1. HfTi3Si4 (Pm), Ge substituting for Si (site 4 of 4), 25% Ge: PBE density of states within about 0.4 eV of the Fermi energy 0.404 states/eV per atom
2. monoclinic GeSiO₄ (P2₁, No. 4), (0 0 1) slab, t_film = 14.1 Å: PBE0@PBE E_vac − E_CBM 4.28 eV
3. Au3In (Pmmn), (100) surface, 7.1 Å film: PBEsol density of states within about 0.2 eV of the Fermi energy 0.435 states/eV per atom
4. GaAlPSb (P3m1), (11-20) surface, 4.1 Å film: PBE mean nearest-neighbour (NN) spacing 2.398 angstrom, geometric slab thickness excluding atomic radii 3.015 angstrom, minimum distance between any two atoms 2.314 angstrom
5. chalcopyrite ZnSnAs₂, (1 1 0) slab, t_film = 4.1 Å: optB88-vdW theoretical bandgap energy 0.95 eV [experiment: bulk ZnSnAs2 (I-42d): band gap 0.7 eV]
6. cubic Mg₃CTe (Pm3̄m, No. 221), Se-for-Te substitution, substitution level 1/8: PBEsol unit-cell parameter a 4.446 angstrom, mean dopant-site bond length (CN = 12) 3.109 angstrom, relative change in volume per atom -0.952 %
7. NaLiTa2O6 (R3): PBEsol enthalpy of formation -2.71 eV/atom
8. trigonal MnPdTe₂ (P3̄m1, No. 164), (112̄0) slab, t_film = 8.3 Å: PW91 density of states within about 0.2 eV of the Fermi energy 0.469 states/eV per atom, DOS spin polarization near E_F 13.15 %, maximum local spin moment 3.842 μB
9. trigonal ZrTe₂ (P3̄m1, No. 164), sheet, 1 ML: PET-OMAD-S (machine-learned potential) (remark: doubtful: it includes the strain energy of another functional's geometry) enthalpy of formation -0.86 eV/atom
10. Li₆MgCl₈ Suzuki phase, neutral Cl-site vacancy (6-fold site), 30 atoms per supercell: PBE cell spin magnetic moment 1 μB, maximum local spin moment 0.226 μB
11. monoclinic Ni₃In₂Sb₂ (C2/m, No. 12), (0 0 1) slab, t_film = 10.3 Å: PET-OMat-S (machine-learned potential) γ_surf 0.89 J/m²
12. La2CuAl7 (P4mm): r2SCAN density of states within about 0.4 eV of the Fermi energy 0.360 states/eV per atom
13. ThCu2Si2 (I4/mmm), (100) surface, 6.1 Å film: r²SCAN+D3(BJ)-ATM γ_surf 1.94 J/m²
14. monoclinic HfSnO₄ (C2/m, No. 12), (1 0 0) slab, t_film = 10.5 Å: r²SCAN+rVV10 (remark: doubtful: it includes the strain energy of another functional's geometry) γ_surf 1.58 J/m²
15. orthorhombic TiMo₃N₂ (Imm2, No. 44): PBEsol density of states within about 0.2 eV of the Fermi energy 0.382 states/eV per atom, modulus of rigidity (Hill average) 156.1 GPa, Hill-averaged Young's modulus 396.4 GPa
16. trigonal NbReSi (P31m, No. 157), neutral Re-site vacancy, 27 atoms per supercell: PBEsol average outward breathing displacement of the defect's nearest neighbours -0.178 angstrom, largest displacement of a host atom 0.369 angstrom